CaHfPt₂ in P4/mmm, #123
functional: r2SCAN
volume: 20 Å³/atom

Y₃Pt₂Al₉ in Immm, #71
functional: r2SCAN
volume: 19 Å³/atom

Ca₃Ni₃PdO₈ in R-3m, #166
functional: r2SCAN+U
volume: 12 Å³/atom

C12H7LaN2O7 in Cc
functional: r2SCAN+rVV10
volume: 10 Å³/atom